Calculated properties

[DFT (r2SCAN)] orthorhombic FeIn12O28V3 (space group Imm2, no. 44): maximum local moment m_max = 2.17 μB, magnetization = 0.00 T, E(lowest non-FM order) − E(FM) = -2 meV per magnetic atom
[r2SCAN+rVV10] monoclinic Cd2Se3TeZn2 (space group C2, no. 5), (30-1)-oriented surface: surface energy σ = 0.47 J/m²
[DFT (r2SCAN)] monoclinic niobium ditelluride, (001)-oriented surface: surface energy σ = 0.08 J/m²
[a fit to the RPA's screening (on r2SCAN's bands)] triclinic As16Ba7MgS32 (space group P1, no. 1): screening wave vector = 1.21 Å⁻¹
[r2SCAN+rVV10] rhombohedral CN3Y8 (space group R-3m, no. 166): maximum local moment m_max = 0.14 μB, magnetization = 0.00 T, abs(P(EF)) = 0.00 %, E(lowest non-FM order) − E(FM) = -8 meV per magnetic atom
[DFT (r2SCAN)] orthorhombic Ag3Al (space group Pmmn, no. 59), (021)-oriented surface: work function = 4.52 eV
[DD-RSH-CAM with spin-orbit coupling] cubic Cd8SeTe7 (space group F-43m, no. 216): calculated band gap = 1.50 eV
[DFT (r2SCAN)] tetragonal AlIr2O6 (space group P42/mnm, no. 136), (110)-oriented surface: work function = 6.45 eV
[DFT (r2SCAN)] tetragonal AlB2Ir5Sc2 (space group P4/mbm, no. 127), (110)-oriented surface: surface energy σ = 2.55 J/m²
[DFT (r2SCAN)] hexagonal Au2BaPd3 (space group P6/mmm, no. 191), (21-31)-oriented surface: surface energy σ = 1.13 J/m²
[an optimally tuned hybrid (PBE-based)] Ruddlesden-Popper Sr2TiO4 (space group I4/mmm): optimally tuned αSR = 23.4 %, Wannier function spread (tuning orbital) = 1.35 Å²
[DFT (r2SCAN)] rhombohedral CHf2N (space group R-3m, no. 166): density = 13.20 g/cm3, signed distance to the hull of all other phases (positive above) = 9 meV/atom, cohesive energy = 7.90 eV/atom, electronic DOS g(EF) = 0.22 per eV per atom
[DFT (r2SCAN)] cubic Be2PtRh (space group Fm-3m, no. 225), (311)-oriented surface: work function = 4.59 eV
[r2SCAN, against HSE06's band edges] tetragonal Bi2BrO4Sm (space group P4/mmm, no. 123), Br-site Se (remark: 4f levels left out): acceptor transition level relative to the valence band maximum = 1.10 eV, depth of the defect's deepest level from the nearer band edge = 1.10 eV
[DFT (r2SCAN)] orthorhombic Ge4Hf5 (space group Pnma, no. 62): formation energy from the elements = -0.76 eV/atom
[DFT (r2SCAN)] monoclinic NbO4Ru (space group C2/m, no. 12) (remark: the magnetic order is undecided): total magnetic moment per atom = 0.00 Bohr magnetons per atom